1. Al₆PAs₅ (space group C222): OFR2 computed band gap 1.50 eV
2. Hg₃ZnTe₄ (space group Amm2): AM05 volume 35.2 Å³/atom
3. Bi₂S₂Se (space group R3̄m): r2SCAN+D3(BJ) (remark: without LO-TO splitting) highest zone-center phonon 260 cm-1
4. half-Heusler RuTaSb: PET-OMat-S (machine-learned potential) formation energy -0.31 eV/atom
5. Mg2RuGa (space group Imm2): PBEsol density of states within about 0.2 eV of the Fermi level 0.253 states/eV per atom, mean Fermi velocity 5.226 10⁵ m/s, shear modulus (Hill average) 60.66 GPa, Young's modulus (Hill average) 147.7 GPa, Drude plasma energy (mean over directions) 3.466 eV, resistivity times mean free path, ρλ (mean over directions) 23.12 10⁻¹⁶ Ω m²
6. A15 IrV₃, +3.6% biaxial strain in the (111) plane: PBEsol+DMFT largest lasting moment of a d shell in the paramagnet 0.167 μB, largest instantaneous moment of a d shell 1.869 μB, mass enhancement of the quasiparticles 1.249
7. AgCuGa2O4 (space group P-6m2): PBEsol shear modulus (Hill average) 54.05 GPa, Young's modulus (Hill average) 145.9 GPa, elastic constant C11 245.1 GPa, elastic constant C12 88.76 GPa, elastic constant C13 94.39 GPa
8. RuY₂Si (space group Amm2): PET-OMAD-S (machine-learned potential) formation energy -0.64 eV/atom
9. trigonal Se (space group P3121), +3.38% shear strain between [0001] and [1-100]: r2SCAN+D3(BJ) energy relative to the unstrained cell 2.190 meV/atom, shear stress 0.774 GPa
10. InGa2AlP4 (space group P-4m2), +1% biaxial strain in the (001) plane: r2SCAN+D3(BJ) energy relative to the unstrained cell 1.729 meV/atom, mean in-plane stress, positive in tension 1.326 GPa
11. AuMoHf₂ (space group Fm3̄m): HSE06 density of states within about 0.2 eV of the Fermi level 0.685 states/eV per atom, mean Fermi velocity 4.779 10⁵ m/s, shear modulus (Hill average) 64.87 GPa, Young's modulus (Hill average) 172.2 GPa, elastic constant C11 237.0 GPa, elastic constant C12 131.4 GPa
12. MgCd4Se5 (space group R3m): PBEsol volume 27.7 Å³/atom
13. WMo2Pt (space group Ama2): r2SCAN density of states within about 0.2 eV of the Fermi level 0.898 states/eV per atom
14. Ni6SiAs (space group P4/mmm), on the lattice of Ni6SiSb: optB86b-vdW (remark: doubtful: the average over energy may be far from the value at the Fermi level itself, and can even change the other way) density of states within about 0.2 eV of the Fermi level 0.701 states/eV per atom
15. GaPt₂Zn₄Si (space group P6̄m2): r2SCAN computed band gap 0.00 eV
16. Ca₂Sr₂Rb₃CsAs₄ (space group Fmm2): PBEsol volume 36.6 Å³/atom
17. titanium arsenide (space group P6₃/mmc), at 2.5 GPa: r2SCAN-L density of states within about 0.2 eV of the Fermi level 0.490 states/eV per atom
18. cadmium oxide (space group R3m), -1% uniaxial strain along [0001]: HSE06 computed band gap 1.07 eV [lab value: unstrained CdO (Fm-3m): optical gap 2.5 eV (direct)]
19. Bi₂ScAsSe₄Te₂ (space group Cm): rVV10 highest zone-centre vibration of the computed cell 222.1 cm⁻¹, energy of mixing from ScAs3Se4Te2 and ScBi3Se4Te2 in the Cm structure 23.10 meV/atom
20. Zn₅Cd₂Se₇ (space group R3m): PBEsol elastic constant C13 38.54 GPa, elastic constant C33 112.7 GPa, elastic constant C44 19.47 GPa, Poisson's ratio (Hill average) 0.328, longitudinal speed of sound in a polycrystal 4.066 km/s, transverse speed of sound in a polycrystal 2.055 km/s
21. AgY₂Si (space group Amm2): HSE03 lowest optical phonon at the zone centre (negative if imaginary) 108.6 cm⁻¹
22. Al₂Ag₂Se₃Te (space group C2), -1% biaxial strain in the (001) plane: SCAN computed smallest direct gap 1.620 eV
23. HfCs₂Br₅I (space group I4mm): PET-OMat-S (machine-learned potential) volume 41.2 Å³/atom
24. Hf₃GeSn₂ (space group P3m1): r2SCAN formation energy 0.04 eV/atom